Computed values

PET-OMat-S (machine-learned potential) run on InGaNSb in P3m1 finished: Hill shear modulus = 18.08 GPa, Hill-averaged Young's modulus = 49.53 GPa, elastic stiffness constant C11 = 90.54 GPa, elastic stiffness constant C12 = 57.13 GPa, elastic stiffness constant C13 = 39.77 GPa, elastic stiffness constant C33 = 116.3 GPa
DFT-PBEsol run on diamond cubic silicon finished: Hill shear modulus = 61.20 GPa, Hill-averaged Young's modulus = 150.8 GPa, elastic stiffness constant C11 = 156.1 GPa, elastic stiffness constant C12 = 62.36 GPa, elastic stiffness constant C44 = 73.15 GPa, Poisson's ratio (Voigt–Reuss–Hill average) = 0.232 [experiment: shear modulus = 65 GPa (single crystal, approximate), Young's modulus = 160 GPa (298 K), C11 = 165.6 GPa (300 K), C12 = 63.9 GPa (diamond, single crystal, pure), C44 = 79.51 GPa (300 K), Poisson's ratio = 0.27 (single crystal, in (100) plane)]
SevenNet-0 (machine-learned potential) run on YSiGeTaO8 in I-4 finished: Hill shear modulus = 57.82 GPa, Hill-averaged Young's modulus = 156.9 GPa, elastic stiffness constant C11 = 302.5 GPa, elastic stiffness constant C12 = 192.9 GPa, elastic stiffness constant C13 = 112.5 GPa, elastic stiffness constant C33 = 240.2 GPa
r2SCAN+D3(BJ) run on LaOI in P4/nmm finished: Hill shear modulus = 22.46 GPa, Hill-averaged Young's modulus = 54.32 GPa, elastic stiffness constant C11 = 108.3 GPa, elastic stiffness constant C12 = 26.19 GPa, elastic stiffness constant C13 = 15.85 GPa, elastic stiffness constant C33 = 23.77 GPa